DFT results

adsorbate-free Cu (111) facet, C atom (in C2H5; bonded to 2 H and C, and to 2 Cu of the surface) of the adsorbed product of the step ZnEt* → Zn* + Et* (earlier: ZnEt2 dissociates at its bond to Et), adsorption density 1.14 nm⁻²
functional: RPBE ΔSCF on r2SCAN+rVV10 geometries
remark: its lab check passed, but had no case like this; the product may have lower forms
E_B(C 1s) (E_F = 0, calibrated to one experimental line): 283.58 eV

h-BN in P63/mmc, C on B's site next to C on N's site, at the measured lattice, charge +1, spin 1/2, about C2v symmetry, nucleus: N with 3 B at 1.43 to 1.46 Å, 2.57 Å from the atom with the most spin, mean of 2 alike
functional: HSE06
p-projected spin magnetization within the atom's PAW sphere: 0.019 electrons